Computed values

r2SCAN+D3(BJ)-ATM gives ScAsS3 [R3c] a direction-averaged hole mass mh (harmonic mean) of 1.167 mₑ.
r2SCAN+D3(BJ) gives CdAl4P4Se [R3m] a direction-averaged hole mass mh (harmonic mean) of 0.477 mₑ.
HSE gives Gd3Rb2TlS6 [C2/m] a direction-averaged hole mass mh (harmonic mean) of 1.334 mₑ, a modulus of rigidity (Hill average) of 27.01 GPa, a Young's modulus (Voigt–Reuss–Hill average) of 67.32 GPa, a highest Γ-point phonon frequency of the simulation cell of 265.0 cm-1, a maximum atom-resolved spin moment of 7.018 μ_B and a mixing energy relative to GdTlS2 and GdRbS2 in the R-3m structure of -2.363 meV atom⁻¹.
r2SCAN+rVV10 gives ordered CdGeP1.5Sb0.5 [C2] a direction-averaged hole mass mh (harmonic mean) of 0.133 mₑ.
WC gives TaIrSi [F-43m] a direction-averaged hole mass mh (harmonic mean) of 0.700 mₑ.
DFT-LDA gives ordered Rb0.5K0.5AuSe0.75S0.25 [Imm2] a direction-averaged hole mass mh (harmonic mean) of 0.763 mₑ.
HLE17 gives BaCa2S3 [P-3m1] a direction-averaged hole mass mh (harmonic mean) of 0.731 mₑ.
DFT-LDA predicts that InGa2TeSSe [Cm] has a direction-averaged hole mass mh (harmonic mean) of 0.742 mₑ.
r2SCAN+D3(BJ) gives CsLiZnTe2 [I-4m2] a direction-averaged hole mass mh (harmonic mean) of 0.494 mₑ.
BLYP gives SrAg2Se2 [I4/mmm] (remark: doubtful) a direction-averaged hole mass mh (harmonic mean) of 0.832 mₑ.
GGA-PBEsol predicts that KCl2F [P4/mmm] (remark: doubtful) has a direction-averaged hole mass mh (harmonic mean) of 2.079 mₑ.
GGA-PBEsol predicts that CsBrCl2 (cesium bromodichloride) [R-3m] has a direction-averaged hole mass mh (harmonic mean) of 1.994 mₑ, a modulus of rigidity (Hill average) of 6.29 GPa, a Young's modulus (Voigt–Reuss–Hill average) of 16.13 GPa, an elastic tensor component C11 of 22.29 GPa and an elastic tensor component C12 of 9.05 GPa.
r2SCAN-L predicts that ordered Mg0.5Cd0.25Zn0.25Se [Amm2] has a direction-averaged hole mass mh (harmonic mean) of 0.472 mₑ.
GGA-PBEsol predicts that half-Heusler HfRhAs [F-43m] has a direction-averaged hole mass mh (harmonic mean) of 0.251 mₑ, a modulus of rigidity (Hill average) of 60.34 GPa, a Young's modulus (Voigt–Reuss–Hill average) of 161.5 GPa, an elastic tensor component C11 of 227.0 GPa and an elastic tensor component C12 of 136.8 GPa.
r²SCAN gives NaPbIrH6 [P3m1] a direction-averaged hole mass mh (harmonic mean) of 1.380 mₑ.
r²SCAN predicts that BeZn4S4Te [R3m] has a direction-averaged hole mass mh (harmonic mean) of 0.319 mₑ.
r²SCAN gives Mg2BeHg3Se3Te3 [Cm] a direction-averaged hole mass mh (harmonic mean) of 0.178 mₑ.
GGA-PBEsol gives HgAlAsSe [R3m] (remark: doubtful: the gap is so narrow that the bands may be inverted) a direction-averaged hole mass mh (harmonic mean) of 0.067 mₑ.
GGA-PBEsol predicts that Pb3ZnSTe3 [Amm2] (remark: doubtful) has a direction-averaged hole mass mh (harmonic mean) of 0.282 mₑ.
MGGAC gives InBiSb2O6 [Pc] (remark: doubtful) a direction-averaged hole mass mh (harmonic mean) of 2.271 mₑ.
r²SCAN predicts that Mg4BiAsN6 [Cm] (remark: doubtful) has a direction-averaged hole mass mh (harmonic mean) of 1.476 mₑ.
r2SCAN+rVV10 gives ordered SnPbSTe0.5Se0.5 [Pm] a direction-averaged hole mass mh (harmonic mean) of 0.417 mₑ.
MS-PBEl gives SrFe2S4 [I4/m] (remark: doubtful) a direction-averaged hole mass mh (harmonic mean) of 1.380 mₑ.
LDA (VWN) predicts that LaTeCl [P63mc] has a direction-averaged hole mass mh (harmonic mean) of 1.462 mₑ.
r2SCAN+rVV10 predicts that Cd4ZnSe2Te3 [Imm2] has a direction-averaged hole mass mh (harmonic mean) of 0.238 mₑ.
r²SCAN gives HfSiC2 [P63mc] a direction-averaged hole mass mh (harmonic mean) of 0.501 mₑ.
LDA+SOC gives Rb2SrSnS4 [I-42m] (remark: doubtful) a direction-averaged hole mass mh (harmonic mean) of 0.854 mₑ.
LDA (VWN) predicts that ordered MgHf0.5Ti0.5N2 [P2/m] has a direction-averaged hole mass mh (harmonic mean) of 0.411 mₑ.
WC predicts that BSiAsN4 [R3] has a direction-averaged hole mass mh (harmonic mean) of 1.201 mₑ.
WC predicts that YAgSeS [Cm] has a direction-averaged hole mass mh (harmonic mean) of 0.379 mₑ.
r²SCAN gives Cu2CdSiS4 [I-42m] a direction-averaged hole mass mh (harmonic mean) of 0.620 mₑ.
GGA-PBEsol predicts that NaK3ZrSe4 [P-43m] (remark: doubtful) has a direction-averaged hole mass mh (harmonic mean) of 5.494 mₑ.